Computed values

We ran r²SCAN on BaAl2GeSi (space group I4mm, No. 107) and found that its theoretical density is 4.13 g cm⁻³, its decomposition energy ΔEd (compound minus competing phases) is 11 meV atom⁻¹, its cohesive energy of the solid is 3.97 eV atom⁻¹ and its N(EF) is 0.20 per eV per atom. We ran r²SCAN on AgScP2Se6 (space group P-31c) and found that its theoretical density is 4.46 g cm⁻³, its decomposition energy ΔEd (compound minus competing phases) is -54 meV atom⁻¹ and its cohesive energy of the solid is 3.52 eV atom⁻¹. We ran r²SCAN on Sc2Mo2AlC3 (space group P63/mmc, No. 194) and found that its theoretical density is 5.59 g cm⁻³, its cohesive energy of the solid is 6.10 eV atom⁻¹ and its N(EF) is 0.52 per eV per atom. When HfIrSi (space group Pnma, No. 62) is calculated with r²SCAN, the theoretical density is 14.07 g cm⁻³, the cohesive energy of the solid is 7.21 eV atom⁻¹ and the N(EF) is 0.58 per eV per atom.